crystal, symmetry, system, theory, result
RuW2HfO8, Cmm2, "substitutional chlorine on the oxygen site (Cl_O) (site 1 of 4), 1 in 16", r²SCAN, unit-cell parameter a 7.073 angstrom; b 6.804 angstrom; c 5.922 angstrom; mean dopant–neighbour distance over the 3 closest atoms 2.432 angstrom; ΔV/V (per-atom volumes) 4.043 %
Nb2AsP, P1, "neutral niobium vacancy (V_Nb) (site 1 of 4), 24-atom cell, from the pure elements", PET-OMat-S+D3(BJ) (machine-learned potential), formation enthalpy 3.90 eV
Nb5Si3, P63/mcm, "Cd substituting for Nb (8-fold site), 1 in 20", HSE06, energy of substitution 3.06 eV
akimotoite (MgSiO3), -, "substitutional yttrium on the magnesium site (Y_Mg), 1 in 8", r²SCAN, unit-cell parameter a 4.774 angstrom; c 13.89 angstrom; mean dopant–neighbour distance over the 6 closest atoms 2.255 angstrom; ΔV/V (per-atom volumes) 4.282 %